{"compound": "amorphous Al2O3 with 7.2 OH per nm²", "system": "surface Al atom (bonded to 5 O, and to O of the adsorbate; 2.0 Å below the adsorbate-free surface's top heavy atom) beside intact adsorbed hexafluoroacetylacetone (enol), coverage 0.90 per nm²", "method": "r2SCAN+rVV10", "remark": "one small patch, and a learned potential made the glass; the surface is metastable, as it has a lower form", "length of the shortest aluminum–oxygen bond [angstrom]": 1.84, "longest Al–O bond [angstrom]": 2.09, "bond length between surface Al and adsorbate O [angstrom]": 1.91}